Relaxed structures from a DFT study of interstitial O near the interface of SiO2 on Si3N4

They can include metastable forms and reference structures, such as a clean host or a free molecule. Learned potentials proposed many of the starting structures, and made any amorphous part.

A periodic cell (H11N81O76Si97, charge +2), relaxed in r2SCAN:
265
Lattice="11.3 0 0 0 11.3 0 0.0291 0.0511 25.4063" pbc="T T T"
O 1.667 6.349 0.107
Si 1.071 7.915 0.125
O 6.285 10.105 0.114
Si 6.856 8.586 0.219
O 8.934 5.948 0.315
Si 3.21 9.755 0.314
O 10.457 10.567 0.262
N 10.713 7.863 0.45
Si 9.638 2.313 0.605
O 11.167 2.878 0.796
O 4.966 5.876 0.814
N 4.102 8.309 0.801
Si 1.172 1.855 0.927
N 1.667 9.348 0.942
Si 3.608 3.619 1.095
Si 6.142 4.786 1.089
N 3.817 11.146 1.097
N 8.344 3.174 1.273
Si 5.547 10.901 1.275
O 2.63 2.365 1.376
Si 9.947 6.627 1.365
Si 1.459 5.693 1.546
N 6.309 1.023 1.626
N 9.265 0.942 1.73
N 5.151 3.469 1.73
N 6.592 7.938 1.802
Si 10.534 11.162 1.795
N 11.115 5.408 1.887
Si 7.798 1.654 2.028
N 2.726 4.74 2.051
N 0.68 0.814 2.17
N 7.111 5.291 2.435
N 1.446 7.184 2.372
Si 5 8.4 2.356
Si 1.224 9.594 2.59
Si 5.573 2.144 2.75
Si 8.066 3.924 2.811
N 5.228 10.033 2.79
Si 7.378 6.935 2.948
N 9.147 7.11 2.874
N 10.858 9.893 2.86
Si 3.822 11.048 2.897
H 10.229 9.103 2.965
N 7.13 2.557 3.397
Si 10.992 4.606 3.436
N 1.349 7.927 3.352
H 3.683 6.796 3.484
N 4.344 1.28 3.636
N 0.917 3.428 3.633
N 2.429 10.294 3.554
N 9.517 3.856 3.748
Si 2.436 4.241 3.698
N 4.361 7.517 3.692
Si 0.715 1.697 3.801
H 9.732 1.892 4.097
N 10.478 1.302 4.431
Si 9.65 6.731 4.515
N 2.457 5.708 4.553
N 11.184 6.03 4.553
N 6.823 7.399 4.569
N 1.965 1.191 4.901
N 3.457 3.558 4.889
Si 1.347 6.895 4.88
Si 3.54 1.897 5.096
N 8.442 5.565 5.085
H 7.458 2.448 5.207
Si 5.242 7.248 5.164
Si 1.921 10.77 5.163
Si 9.042 4.039 5.474
N 0.346 10.42 5.661
Si 10.29 0.321 5.772
N 9.283 7.779 5.83
Si 3.307 5.01 5.873
Si 7.789 6.854 5.913
N 8.098 2.711 5.963
N 4.858 5.691 5.994
N 1.875 7.671 6.292
N 3.087 10.139 6.26
N 8.933 10.682 6.259
H 5.564 10.703 6.367
H 10.808 5.102 6.451
N 5.077 8.294 6.568
N 4.179 1.557 6.664
N 10.159 4.364 6.683
Si 3.38 8.529 6.862
Si 9.306 9.086 6.89
Si 4.308 11.148 6.962
N 10.745 0.86 7.301
N 2.28 5.151 7.299
Si 5.787 5.271 7.418
N 7.006 6.55 7.381
Si 0.355 10.642 7.384
Si 7.482 2.489 7.553
N 6.071 3.545 7.618
N 7.714 9.159 7.734
Si 7.998 10.9 7.748
Si 1.87 6.764 7.807
N 6.808 0.869 7.907
Si 6.353 8.134 7.873
N 10.77 9.277 7.94
N 1.638 0.209 8.139
Si 4.688 2.557 8.088
N 0.591 3.163 8.251
Si 10.258 3.803 8.266
Si 0.539 1.499 8.412
N 3.206 7.666 8.37
N 8.939 2.715 8.507
Si 1.973 4.057 8.603
N 4.234 10.847 8.683
N 4.917 5.529 8.849
N 3.275 3.082 8.873
N 0.59 6.941 8.949
Si 5.681 0.371 9.242
N 8.893 11.169 9.186
Si 0.241 8.601 9.307
Si 2.603 10.966 9.435
Si 4.344 6.997 9.484
N 5.654 8.134 9.48
Si 9.412 1.469 9.603
N 10.234 4.848 9.616
H 5.295 4.947 9.591
N 5.115 1.865 9.701
N 1.698 9.544 9.864
N 11.099 1.278 9.973
N 1.744 4.848 10.133
H 9.395 4.81 10.177
Si 0.262 5.731 10.222
N 6.483 10.642 10.296
Si 3.58 2.293 10.42
N 2.427 0.988 10.664
Si 8.068 11.172 10.683
N 10.906 8.677 10.896
Si 5.884 9.136 10.863
N 8.439 1.577 10.988
H 8.803 7.031 11.045
N 3.899 6.483 11.065
Si 0.653 0.862 11.385
Si 2.946 5.016 11.354
Si 1.181 9.208 11.472
N 3.683 3.471 11.712
N 11.178 6.244 11.849
Si 9.975 7.528 11.778
O 7.061 8.734 11.939
N 4.479 9.174 11.922
N 8.72 10.752 12.237
Si 3.776 7.638 12.343
N 0.954 10.676 12.28
N 2.044 8.006 12.404
Si 9.085 1.17 12.502
N 10.786 1.599 12.604
O 2.235 5.399 12.777
Si 1.162 6.604 12.946
O 5.607 4.735 12.981
Si 7.452 9.936 13.011
N 6.099 11.062 13.04
Si 4.53 3.526 13.269
N 9.613 8.138 13.336
Si 4.615 10.253 13.326
H 10.192 8.946 13.548
O 3.261 11.13 13.534
O 5.409 2.231 13.599
O 8.051 1.638 13.686
N 4.647 7.058 13.792
Si 1.697 10.748 13.813
Si 6.518 1.145 13.966
Si 5.986 5.952 13.976
O 7.444 6.727 13.972
Si 0.105 1.891 14.149
O 1.18 3.088 14.2
O 0.853 6.867 14.528
Si 8.414 7.934 14.543
O 0.902 0.564 14.64
O 3.598 3.723 14.627
O 1.509 9.423 14.692
N 7.581 9.441 14.656
N 4.852 9.561 14.914
O 10.247 2.197 15.218
Si 4.513 7.939 15.277
Si 2.239 3.29 15.423
O 6.11 5.161 15.408
O 6.407 0.535 15.483
Si 1.528 8.017 15.473
Si 6.303 10.194 15.629
O 3.047 7.65 15.877
O 9.128 7.791 15.987
O 2.382 1.871 16.262
O 5.627 7.431 16.377
O 1.55 4.383 16.463
Si 10.212 2.025 16.816
O 10.504 5.789 16.812
Si 6.317 6.002 16.769
O 0.795 8.219 16.896
O 8.693 1.679 17.183
Si 9.307 6.787 17.233
O 6.203 9.956 17.243
O 0.019 0.948 17.283
O 7.835 6.092 17.331
Si 1.627 0.887 17.365
Si 0.226 4.684 17.389
O 1.922 10.568 17.496
O 10.626 3.37 17.581
O 5.501 5.241 17.918
Si 1.156 9.253 18.1
O 4.636 2.812 18.258
Si 7.931 1.83 18.586
Si 5.827 10.776 18.585
O 4.358 0.161 18.662
O 6.801 0.728 18.722
O 2.221 1.565 18.733
O 9.665 7.48 18.674
O 11.024 9.72 18.705
O 7.205 3.282 18.752
Si 5.713 3.909 18.777
O 0.6 5.151 18.89
Si 3.809 1.638 19.013
O 1.993 8.4 19.25
Si 9.944 8.837 19.529
O 9.023 1.484 19.722
O 8.514 9.541 19.787
O 5.977 9.85 19.917
O 5.398 4.441 20.294
O 3.667 6.501 20.324
Si 0.665 4.984 20.482
Si 2.361 7.49 20.546
O 3.958 2.127 20.572
O 1.825 3.845 20.706
Si 7.309 9.823 20.841
O 1.195 6.433 21.015
O 10.611 8.752 21.023
Si 4.706 5.598 21.141
Si 8.905 0.967 21.248
O 10.604 4.489 21.26
Si 3.017 3.078 21.424
O 7.612 11.294 21.503
O 10.188 0.064 21.634
O 2.795 8.44 21.792
O 8.855 2.394 22.04
O 5.716 6.447 22.014
O 7.164 8.671 21.983
Si 10.802 9.951 22.121
O 3.802 4.49 22.224
Si 9.963 3.516 22.429
O 1.069 10.283 22.407
O 2.542 2.159 22.631
O 11.192 2.607 22.947
Si 6.752 7.375 22.866
Si 2.143 9.247 23.031
O 8.037 6.452 23.221
O 10.078 9.391 23.452
Si 1.336 2.635 23.587
O 9.321 4.325 23.686
O 1.667 4.273 23.776
Si 3.181 4.875 23.811
O 1.293 8.229 23.947
O 3.719 6.387 23.982
O 3.223 9.89 24.075
Si 8.29 5.354 24.398
N 6.064 7.739 24.393
H 9.465 1.884 24.651
O 1.409 1.541 24.775
O 3.845 3.915 24.91
O 6.884 4.755 24.994
Si 9.947 9.221 25.041
Si 4.668 7.102 25.15
O 8.43 8.827 25.335

A periodic cell (H11N81O76Si97, charge +1, net moment 1 μB), relaxed in r2SCAN:
265
Lattice="11.3 0 0 0 11.3 0 0.0291 0.0511 25.4063" pbc="T T T"
O 6.328 10.106 0.134
Si 6.851 8.568 0.213
O 8.976 5.927 0.307
Si 3.224 9.838 0.318
O 10.405 10.528 0.3
Si 1.123 8.064 0.392
N 10.754 7.851 0.52
Si 9.655 2.304 0.623
O 11.186 2.861 0.794
O 4.938 5.894 0.798
N 4.07 8.346 0.79
Si 1.187 1.836 0.937
N 1.654 9.591 0.972
Si 6.108 4.8 1.076
N 3.875 11.192 1.113
Si 3.55 3.581 1.171
N 8.368 3.175 1.292
Si 5.588 10.901 1.297
Si 9.959 6.595 1.395
O 2.625 2.299 1.499
Si 1.419 5.585 1.546
N 6.34 1.022 1.658
N 5.138 3.455 1.694
N 9.275 0.94 1.76
N 6.563 7.931 1.794
Si 10.534 11.147 1.826
N 11.086 5.357 1.925
N 1.628 7.228 1.975
Si 7.82 1.666 2.059
N 2.696 4.69 2.135
N 0.659 0.823 2.196
Si 4.978 8.41 2.346
N 7.084 5.296 2.429
Si 1.264 9.631 2.646
Si 5.581 2.155 2.75
Si 8.057 3.942 2.808
N 5.239 10.033 2.806
Si 7.359 6.939 2.938
N 9.124 7.107 2.875
N 10.884 9.904 2.916
Si 3.849 11.074 2.916
H 10.284 9.091 3.003
N 1.421 7.909 3.119
N 7.124 2.585 3.409
Si 10.967 4.614 3.47
H 3.672 6.8 3.458
N 2.459 10.342 3.599
N 4.367 1.301 3.666
N 0.879 3.435 3.701
N 4.351 7.517 3.677
Si 0.701 1.709 3.812
N 9.488 3.873 3.776
Si 2.401 4.226 3.75
H 9.731 1.942 4.122
N 10.46 1.323 4.442
N 2.441 5.72 4.538
N 11.18 6.072 4.543
Si 9.644 6.759 4.516
N 6.812 7.414 4.558
Si 1.361 6.968 4.694
N 1.96 1.235 4.925
N 3.447 3.579 4.93
Si 3.543 1.921 5.114
N 8.438 5.596 5.107
Si 5.23 7.265 5.144
H 7.436 2.481 5.222
Si 1.924 10.821 5.183
Si 9.021 4.065 5.484
N 0.346 10.467 5.676
Si 10.28 0.356 5.784
N 9.264 7.822 5.822
Si 3.286 5.053 5.867
Si 7.775 6.891 5.909
N 8.077 2.741 5.98
N 4.843 5.721 5.985
N 1.88 7.714 6.17
N 3.083 10.19 6.282
N 8.921 10.72 6.27
H 10.831 5.091 6.421
H 5.565 10.723 6.403
N 5.066 8.327 6.537
N 4.185 1.583 6.682
N 10.164 4.374 6.674
Si 3.364 8.561 6.799
Si 9.292 9.121 6.888
Si 4.309 11.179 6.985
N 10.731 0.897 7.318
N 2.251 5.192 7.281
Si 5.77 5.31 7.409
N 6.987 6.59 7.377
Si 0.347 10.683 7.393
Si 7.469 2.527 7.569
N 6.061 3.587 7.633
Si 1.824 6.815 7.715
N 7.697 9.195 7.737
Si 7.987 10.935 7.756
N 6.8 0.908 7.925
Si 6.327 8.174 7.852
N 10.76 9.315 7.938
Si 4.679 2.595 8.092
N 1.629 0.246 8.152
N 0.584 3.197 8.261
Si 10.25 3.836 8.261
N 3.161 7.707 8.305
Si 0.531 1.536 8.422
N 8.928 2.753 8.521
Si 1.963 4.103 8.591
N 4.227 10.887 8.704
N 4.879 5.576 8.825
N 3.261 3.121 8.869
N 0.575 6.976 8.906
N 8.886 11.2 9.193
Si 5.671 0.414 9.255
Si 0.241 8.63 9.292
Si 4.291 7.047 9.441
Si 2.598 10.998 9.44
N 5.609 8.181 9.455
Si 9.405 1.5 9.609
N 10.221 4.896 9.602
H 5.258 5.012 9.579
N 5.102 1.908 9.71
N 1.7 9.569 9.86
N 11.091 1.312 9.983
N 1.731 4.885 10.123
H 9.396 4.835 10.181
Si 0.256 5.774 10.196
N 6.473 10.676 10.299
Si 3.561 2.33 10.416
N 2.417 1.019 10.672
Si 8.06 11.201 10.686
Si 5.865 9.167 10.847
N 10.906 8.705 10.879
N 8.434 1.604 10.998
N 3.868 6.524 11.031
H 8.8 7.065 11.03
Si 2.931 5.05 11.342
Si 0.648 0.887 11.392
Si 1.177 9.232 11.464
N 3.663 3.502 11.707
N 11.177 6.276 11.831
Si 9.974 7.559 11.76
O 7.047 8.758 11.919
N 4.466 9.203 11.912
N 8.711 10.772 12.236
Si 3.768 7.664 12.322
N 0.951 10.693 12.28
N 2.037 8.035 12.404
Si 9.079 1.189 12.51
N 10.78 1.615 12.612
O 2.229 5.43 12.769
O 5.602 4.753 12.923
Si 1.153 6.632 12.941
Si 7.443 9.949 13.003
N 6.092 11.077 13.04
Si 4.527 3.55 13.256
N 9.622 8.173 13.316
Si 4.61 10.264 13.328
H 10.194 8.986 13.526
O 3.253 11.134 13.545
O 5.41 2.252 13.585
O 8.044 1.65 13.696
N 4.66 7.07 13.751
Si 1.69 10.747 13.819
Si 6.009 5.971 13.912
O 7.462 6.755 13.9
Si 6.508 1.159 13.969
Si 0.108 1.894 14.156
O 1.205 3.071 14.198
O 0.844 6.883 14.525
Si 8.426 7.945 14.52
O 0.886 0.555 14.641
O 3.605 3.74 14.622
N 7.585 9.447 14.646
O 1.503 9.426 14.706
N 4.858 9.558 14.906
O 10.259 2.201 15.23
O 6.172 5.157 15.319
Si 4.528 7.928 15.251
Si 2.26 3.265 15.43
O 6.395 0.538 15.482
Si 1.535 8.016 15.483
Si 6.306 10.194 15.628
O 3.062 7.633 15.841
O 9.148 7.762 15.953
O 2.431 1.83 16.233
O 5.647 7.401 16.331
O 1.545 4.326 16.483
Si 6.342 5.965 16.707
Si 10.244 1.982 16.826
O 10.522 5.756 16.801
O 0.84 8.194 16.925
O 8.75 1.546 17.191
Si 9.325 6.76 17.208
O 6.219 9.936 17.234
O 0.082 0.934 17.271
O 7.849 6.072 17.292
Si 1.689 0.858 17.368
Si 0.223 4.643 17.414
O 1.958 10.533 17.521
O 10.6 3.339 17.598
O 5.513 5.144 17.785
Si 1.202 9.217 18.147
O 4.709 2.765 18.253
Si 7.982 1.76 18.586
O 9.675 7.459 18.643
Si 5.847 10.74 18.594
O 4.387 0.13 18.663
O 6.838 0.676 18.744
O 2.279 1.553 18.714
O 7.285 3.227 18.664
Si 5.796 3.877 18.729
O 11.062 9.68 18.741
O 0.581 5.114 18.91
Si 3.863 1.621 19.033
O 2.026 8.37 19.305
Si 9.96 8.792 19.533
O 9.064 1.417 19.736
O 8.533 9.503 19.78
O 5.997 9.795 19.91
O 5.616 4.521 20.199
O 3.742 6.486 20.291
Si 0.714 4.892 20.502
O 4.018 2.104 20.568
Si 2.421 7.409 20.576
O 1.836 3.729 20.657
Si 7.325 9.771 20.841
O 1.249 6.349 21.024
O 10.597 8.668 21.038
Si 4.746 5.508 21.125
Si 8.933 0.902 21.265
O 10.639 4.416 21.286
Si 3.108 3.107 21.437
O 7.628 11.24 21.505
O 10.198 11.268 21.672
O 2.792 8.329 21.877
O 3.907 4.419 22.038
O 5.714 6.419 22.021
O 7.191 8.627 21.984
O 8.87 2.328 22.052
Si 10.795 9.845 22.156
Si 9.991 3.442 22.448
O 1.052 10.118 22.511
O 2.585 2.119 22.595
Si 6.744 7.328 22.858
O 11.186 2.481 22.962
Si 2.182 9.144 23.128
O 8.041 6.426 23.242
Si 1.373 2.604 23.515
O 1.555 4.271 23.517
O 10.091 9.272 23.491
O 9.325 4.273 23.69
O 3.645 6.426 24.009
O 3.248 9.937 24.079
O 1.49 8.124 24.208
Si 2.647 5.168 24.303
Si 8.308 5.321 24.404
N 6.051 7.743 24.381
H 9.462 1.857 24.68
O 1.491 1.592 24.785
O 3.512 4.001 25.019
O 6.893 4.75 25.015
Si 4.643 7.126 25.127
Si 9.946 9.164 25.081
O 1.622 5.901 25.381
O 8.437 8.743 25.365

A periodic cell (H11N81O76Si97, charge -2), relaxed in r2SCAN:
265
Lattice="11.3 0 0 0 11.3 0 0.0291 0.0511 25.4063" pbc="T T T"
O 10.662 1.922 0.004
N 1.671 6.218 0.13
Si 1.115 7.832 0.064
O 6.389 10.134 0.123
Si 6.928 8.611 0.26
Si 3.25 9.732 0.308
O 9.036 5.957 0.405
O 10.383 10.648 0.351
N 10.771 7.885 0.489
O 0.78 3.753 0.58
Si 0.985 2.116 0.817
O 5.036 5.934 0.78
N 4.254 8.375 0.772
N 1.744 9.206 0.898
N 3.849 11.148 1.028
Si 6.097 4.789 1.14
Si 5.578 10.946 1.242
N 8.465 2.986 1.309
Si 3.471 3.594 1.258
Si 1.221 5.117 1.324
N 6.281 1.108 1.539
Si 10.017 6.719 1.505
O 2.586 2.287 1.551
N 5.096 3.511 1.737
N 6.646 7.952 1.837
Si 10.452 11.258 1.91
Si 7.843 1.475 2.116
N 11.111 5.567 2.106
N 0.394 1.206 2.163
N 2.682 4.805 2.18
N 8.912 0.316 2.376
N 7.167 5.254 2.416
Si 5.061 8.465 2.366
Si 1.308 9.296 2.619
Si 5.584 2.175 2.707
Si 8.113 3.848 2.769
N 11.058 9.972 2.84
N 5.254 10.107 2.766
Si 3.809 11.113 2.828
Si 7.393 6.907 2.971
N 9.129 7.155 2.963
H 10.356 9.319 3.155
N 1.393 7.837 3.333
N 7.127 2.555 3.385
N 2.412 10.387 3.443
H 3.373 7.367 3.494
N 4.364 1.317 3.637
Si 10.971 4.718 3.586
N 4.363 7.563 3.665
H 9.696 1.304 3.815
Si 0.643 1.833 3.782
N 0.883 3.553 3.777
N 9.493 3.918 3.775
Si 2.405 4.352 3.777
N 10.435 1.436 4.521
Si 9.649 6.773 4.596
N 6.769 7.366 4.579
N 2.422 5.76 4.69
Si 1.322 7.025 4.724
N 11.142 6.05 4.754
N 1.924 1.253 4.882
N 3.449 3.603 4.944
Si 1.884 10.818 5.034
Si 3.507 1.94 5.053
Si 5.175 7.257 5.139
H 7.409 2.461 5.191
N 8.434 5.592 5.184
Si 9.006 4.028 5.456
N 0.339 10.462 5.677
Si 10.296 0.373 5.775
Si 3.274 5.041 5.919
Si 7.736 6.876 5.933
N 9.2 7.843 5.877
N 8.015 2.745 5.976
N 4.827 5.729 6.052
N 3.043 10.201 6.221
N 1.852 7.72 6.29
N 8.923 10.744 6.294
H 10.825 5.009 6.357
H 5.538 10.746 6.403
N 5.032 8.333 6.564
N 4.143 1.598 6.676
N 10.163 4.297 6.66
Si 3.315 8.579 6.814
Si 9.268 9.142 6.908
Si 4.254 11.189 6.936
N 10.734 0.891 7.332
N 2.273 5.194 7.38
Si 5.755 5.326 7.445
N 6.967 6.611 7.428
Si 0.369 10.677 7.366
Si 7.439 2.541 7.556
N 6.035 3.595 7.677
Si 7.972 10.957 7.747
Si 1.846 6.821 7.77
Si 6.297 8.198 7.848
N 7.666 9.231 7.77
N 6.782 0.917 7.936
N 10.752 9.337 7.97
Si 4.648 2.59 8.076
N 1.627 0.247 8.174
Si 10.238 3.828 8.248
N 0.573 3.192 8.316
Si 0.524 1.527 8.422
N 3.17 7.734 8.379
N 8.902 2.761 8.53
Si 1.949 4.098 8.634
N 4.212 10.885 8.687
N 3.25 3.118 8.908
N 4.891 5.579 8.89
N 0.589 6.989 8.98
Si 5.65 0.414 9.233
N 8.859 11.221 9.209
Si 0.238 8.646 9.302
Si 2.602 11.001 9.439
Si 4.297 7.058 9.467
N 5.614 8.194 9.492
Si 9.396 1.515 9.601
N 10.219 4.884 9.611
H 5.284 5.016 9.636
N 5.089 1.898 9.723
N 1.698 9.587 9.893
N 11.08 1.305 9.998
H 9.337 4.94 10.097
N 1.706 4.864 10.186
Si 0.244 5.773 10.215
N 6.445 10.709 10.335
Si 3.565 2.329 10.428
N 2.418 1.02 10.704
Si 8.036 11.238 10.689
N 10.9 8.729 10.905
Si 5.86 9.189 10.854
N 8.433 1.635 11.012
N 3.866 6.532 11.072
H 8.791 7.093 11.067
Si 0.657 0.896 11.383
Si 2.924 5.059 11.365
Si 1.17 9.251 11.479
N 3.669 3.511 11.74
Si 9.98 7.584 11.776
N 11.16 6.287 11.863
N 4.466 9.222 11.95
O 7.032 8.79 11.954
Si 3.76 7.682 12.338
N 0.94 10.71 12.307
N 8.699 10.803 12.25
N 2.03 8.054 12.436
Si 9.08 1.214 12.511
N 10.783 1.634 12.628
O 2.227 5.447 12.803
O 5.618 4.78 12.948
Si 1.146 6.646 12.952
Si 7.435 9.987 13.016
N 6.085 11.112 13.078
Si 4.529 3.582 13.272
N 9.638 8.213 13.336
Si 4.611 10.286 13.349
H 10.181 9.055 13.505
O 3.258 11.157 13.579
O 8.048 1.676 13.713
O 5.413 2.295 13.652
N 4.672 7.096 13.778
Si 1.691 10.774 13.825
Si 6.03 6.011 13.914
O 7.481 6.803 13.896
Si 6.513 1.19 13.998
Si 0.116 1.92 14.159
O 1.194 3.118 14.231
O 0.841 6.898 14.544
Si 8.44 7.99 14.53
O 3.604 3.798 14.646
O 0.914 0.597 14.658
O 1.499 9.458 14.721
N 7.592 9.486 14.668
N 4.866 9.589 14.942
O 10.267 2.208 15.242
O 6.243 5.208 15.321
Si 4.534 7.958 15.268
Si 2.26 3.317 15.449
O 6.408 0.57 15.517
Si 1.534 8.041 15.48
Si 6.317 10.225 15.66
O 3.062 7.663 15.849
O 9.145 7.791 15.973
O 2.468 1.88 16.236
O 5.646 7.434 16.359
O 1.53 4.35 16.531
Si 6.361 6.007 16.717
Si 10.268 1.99 16.834
O 10.513 5.794 16.845
O 0.837 8.238 16.919
O 8.798 1.485 17.203
Si 9.332 6.82 17.25
O 0.137 0.985 17.291
O 6.249 9.968 17.274
Si 1.743 0.897 17.365
O 7.847 6.142 17.357
Si 0.2 4.668 17.463
O 2.008 10.572 17.482
O 10.562 3.367 17.594
O 5.502 5.138 17.728
Si 1.266 9.254 18.127
O 4.776 2.763 18.233
Si 8.024 1.779 18.583
O 7.343 3.252 18.562
O 4.438 0.138 18.733
O 2.342 1.573 18.712
Si 5.853 3.897 18.687
O 9.709 7.536 18.666
Si 5.903 10.755 18.657
O 6.874 0.711 18.783
O 11.15 9.721 18.77
O 0.515 5.117 18.969
Si 3.923 1.647 19.052
O 2.153 8.402 19.211
Si 10.029 8.862 19.574
O 9.095 1.507 19.753
O 8.611 9.605 19.773
O 6.093 9.825 19.978
O 5.781 4.601 20.131
O 3.898 6.566 20.216
Si 2.57 7.478 20.513
O 4.084 2.195 20.55
O 1.909 3.823 20.649
Si 0.781 4.982 20.565
Si 7.442 9.815 20.899
O 1.373 6.45 20.951
Si 4.909 5.598 21.068
O 10.63 8.732 21.079
Si 9.028 0.975 21.286
Si 3.209 3.233 21.435
O 10.698 4.601 21.424
O 7.723 11.305 21.538
O 10.293 0.044 21.628
O 2.936 8.448 21.751
O 4.068 4.518 21.937
O 5.901 6.496 21.944
O 7.399 8.634 22.009
O 9.029 2.416 22.062
Si 10.889 9.936 22.189
O 1.17 10.228 22.355
Si 10.156 3.495 22.524
O 2.752 2.283 22.618
O 0.122 2.62 22.894
Si 6.913 7.328 22.895
Si 2.228 9.186 23.015
O 8.165 6.307 23.253
O 1.72 4.492 23.449
O 10.19 9.444 23.537
Si 1.579 2.806 23.588
O 1.333 8.145 23.858
O 9.384 4.07 23.985
O 3.768 6.529 23.97
O 3.284 9.837 24.05
Si 2.671 5.393 24.434
N 6.205 7.733 24.387
H 8.35 1.749 24.486
Si 8.351 5.342 24.554
O 1.711 1.756 24.777
O 3.486 4.153 25.112
O 6.963 4.694 25.083
Si 4.76 7.163 25.129
Si 10.005 9.281 25.154
Si 9.254 2.546 25.317
O 8.494 8.777 25.307
